{"formula": "Zn2Ba2O2SeTe", "sg": "P3m1", "xc": "DFT-r2SCAN", "lowest optical phonon at the zone centre (negative if imaginary) [cm⁻¹]": 42.44, "mean lattice thermal conductivity at 300 K [W/(m K)]": 2.957, "lattice thermal conductivity across the c axis at 300 K [W/(m K)]": 3.521, "lattice thermal conductivity along the c axis at 300 K [W/(m K)]": 1.828, "mean lattice thermal conductivity at 300 K with a single isotope of each element [W/(m K)]": 2.987}
{"formula": "PdO2", "sg": "R-3m", "xc": "HSE06+D3", "lowest optical phonon at the zone centre (negative if imaginary) [cm⁻¹]": 543.7}
{"formula": "WSrCd2O6", "sg": "C2/m", "xc": "DFT-r2SCAN", "remark": "doubtful: two programs disagree under PBEsol", "lowest optical phonon at the zone centre (negative if imaginary) [cm⁻¹]": 33.90}
{"formula": "SnGe2O6", "sg": "Ima2", "xc": "DFT-HSE06", "lowest optical phonon at the zone centre (negative if imaginary) [cm⁻¹]": -76.14}
{"formula": "Mg4NiRh", "sg": "Cmmm", "case": "-1% biaxial strain in the (010) plane", "xc": "DFT-r2SCAN", "lowest optical phonon at the zone centre (negative if imaginary) [cm⁻¹]": 138.0}
{"formula": "PtRu", "sg": "P4/mmm", "xc": "DFT (LDA)", "lowest optical phonon at the zone centre (negative if imaginary) [cm⁻¹]": 169.0}
{"formula": "Mg4ZnCd3In4", "sg": "P-43m", "xc": "DFT-PBEsol", "lowest optical phonon at the zone centre (negative if imaginary) [cm⁻¹]": 57.25}
{"formula": "α-PbO2-type SnO2", "sg": "Pbcn", "case": "+1.8% shear strain between [010] and [100]", "xc": "DFT-r2SCAN", "lowest optical phonon at the zone centre (negative if imaginary) [cm⁻¹]": 144.1, "mean electronic relative permittivity": 4.211, "long-wavelength refractive index (mean over directions)": 2.052, "experiment": "unstrained SnO2 (P42/mnm): refractive index = 2 (mean index); unstrained SnO2 (rutile, P42/mnm): electronic permittivity = 4 (directional average)"}